First-principles data

orthorhombic Cu3Al5 intermetallic in Pmm2 / DFT-HSE06 (remark: doubtful: it includes the strain energy of another functional's geometry) / formation enthalpy: -0.08 eV/atom
tetragonal lead(IV) sulfide in I4/mcm / HISS+SOC / calculated band-gap energy: 0.50 eV
hafnium indium carbide MAX phase, at 4 GPa / MS0 / average volume per atom: 16.9 A^3/atom
cubic lanthanum tin oxide La3SnO in Pm-3m, -1.6% biaxial strain in the (001) plane / SevenNet-0 (machine-learned potential) (remark: without LO-TO splitting) / ω_max(Γ): 177 cm⁻¹